First-principles data

GaAl7N8 in No. 8, W_Ga center, atomically ordered alloy; DFT-r2SCAN; W–N nearest-neighbour bond length for charge -1: 2.05 Å; displacement of W from the lattice site in charge state -1: 0.54 Å; W–N nearest-neighbour bond length for charge -2: 2.11 Å; displacement of W from the lattice site in charge state -2: 0.25 Å
InAl7N8 in No. 8, W_Al center, ordered alloy, Wyckoff position 4b, coordinated by 4 N at an average distance of 1.90 Å; DD-RSH-CAM; W–N nearest-neighbour bond length for charge 0: 2.00 Å; displacement of W from the lattice site in charge state 0: 0.22 Å; W–N nearest-neighbour bond length for charge -1: 2.04 Å; displacement of W from the lattice site in charge state -1: 0.27 Å